First-principles data

formula; symmetry; system; functional; remark; result
Hg3Mg3SSe5; P3m1, #156; -; PET-MAD-S 1.6 (machine-learned potential); -; "elastic constant C44 14.13 GPa; Poisson's ratio (Hill average) 0.351; longitudinal speed of sound in a polycrystal 3.532 km/s; transverse speed of sound in a polycrystal 1.694 km/s; elastic Debye temperature 187.9 K"
ZrRuOsAl; F-43m; on the lattice of ZrRuFeAl; GGA-PBEsol; -; "elastic constant C44 117.0 GPa; Poisson's ratio (Hill average) 0.328; longitudinal speed of sound in a polycrystal 6.059 km/s; transverse speed of sound in a polycrystal 3.069 km/s; elastic Debye temperature 421.7 K"
Ta-Pb compound Ta8Pb; I4/mmm, #139; -; PET-OMat-S (machine-learned potential); doubtful: the cell is unstable against strain in DFT; "elastic constant C44 81.49 GPa; Poisson's ratio (Hill average) 0.357; longitudinal speed of sound in a polycrystal 3.786 km/s; transverse speed of sound in a polycrystal 1.783 km/s; elastic Debye temperature 223.9 K"
Nb-Ru-Ir compound NbRuIr2; P4/mmm, #123; -; optB88-vdW; doubtful: differences from other cells or methods may come from unequal k-meshes, smearings or other settings; elastic constant C44 225.9 GPa
Fr3RbNa2BiAs; P3m1, #156; -; PET-MAD-S 1.6 (machine-learned potential); -; "elastic constant C44 7.69 GPa; Poisson's ratio (Hill average) 0.215; longitudinal speed of sound in a polycrystal 2.049 km/s; transverse speed of sound in a polycrystal 1.234 km/s; elastic Debye temperature 113.6 K"
Os-Pt compound Os4Pt5; I4/mmm, #139; -; PET-OMat-S (machine-learned potential); -; "elastic constant C44 161.7 GPa; Poisson's ratio (Hill average) 0.300; longitudinal speed of sound in a polycrystal 4.631 km/s; transverse speed of sound in a polycrystal 2.475 km/s; elastic Debye temperature 333.2 K"
LuIrFeB2 (lutetium iridium iron boride); I-4m2, #119; -; MACE-MPA-0 (machine-learned potential); -; "elastic constant C44 102.2 GPa; Poisson's ratio (Hill average) 0.033; longitudinal speed of sound in a polycrystal 4.029 km/s; transverse speed of sound in a polycrystal 2.801 km/s; elastic Debye temperature 391.3 K"
Na2NiH4 (sodium nickel hydride); I4/mmm, #139; -; PET-OMat-S (machine-learned potential); -; "elastic constant C44 27.24 GPa; Poisson's ratio (Hill average) 0.205; longitudinal speed of sound in a polycrystal 5.453 km/s; transverse speed of sound in a polycrystal 3.321 km/s; elastic Debye temperature 511.0 K"
In7N2P5; I-4m2, #119; -; PET-OMat-S (machine-learned potential); -; "elastic constant C44 44.90 GPa; Poisson's ratio (Hill average) 0.283; Vickers hardness (empirical estimate) 5.367 GPa; longitudinal speed of sound in a polycrystal 4.812 km/s; transverse speed of sound in a polycrystal 2.646 km/s; elastic Debye temperature 308.5 K"
SrGa2As2 (strontium gallium arsenide); R-3m, #166; -; SevenNet-l3i5 (machine-learned potential); -; "elastic constant C44 22.38 GPa; Poisson's ratio (Hill average) 0.281; longitudinal speed of sound in a polycrystal 3.937 km/s; transverse speed of sound in a polycrystal 2.174 km/s; elastic Debye temperature 245.5 K"
CdSn4Se5 (cadmium tin selenide); I4/m, #87; -; PET-OMAD-S (machine-learned potential); -; "elastic constant C44 11.15 GPa; Poisson's ratio (Hill average) 0.332; longitudinal speed of sound in a polycrystal 3.572 km/s; transverse speed of sound in a polycrystal 1.792 km/s; elastic Debye temperature 203.2 K"
ScTi2AlO6 (scandium titanium aluminum oxide); R3, #146; -; SevenNet-l3i5 (machine-learned potential); -; "elastic constant C44 67.50 GPa; Poisson's ratio (Hill average) 0.342; longitudinal speed of sound in a polycrystal 8.340 km/s; transverse speed of sound in a polycrystal 4.086 km/s; elastic Debye temperature 624.0 K"
Al2GaP2As; I4mm, #107; -; GFN1-xTB (tight binding); -; "elastic constant C44 24.55 GPa; Poisson's ratio (Hill average) 0.321; longitudinal speed of sound in a polycrystal 5.590 km/s; transverse speed of sound in a polycrystal 2.871 km/s; elastic Debye temperature 369.1 K"
TaCo3Al2; P4/mmm; -; MACE-MPA-0 (machine-learned potential); -; "elastic constant C44 93.77 GPa; Poisson's ratio (Hill average) 0.304; longitudinal speed of sound in a polycrystal 5.876 km/s; transverse speed of sound in a polycrystal 3.118 km/s; elastic Debye temperature 446.6 K"
CoPd7; Fm-3m; -; HSE; -; "elastic constant C44 83.39 GPa; largest spin moment on one atom 2.586 μB; Poisson's ratio (Hill average) 0.337; longitudinal speed of sound in a polycrystal 4.709 km/s; transverse speed of sound in a polycrystal 2.333 km/s; elastic Debye temperature 317.6 K"
ZrAlFe2Ir2Ga2; P-4m2, #115; -; MACE-MPA-0 (machine-learned potential); -; "elastic constant C44 86.46 GPa; Poisson's ratio (Hill average) 0.330; longitudinal speed of sound in a polycrystal 4.945 km/s; transverse speed of sound in a polycrystal 2.492 km/s; elastic Debye temperature 342.3 K"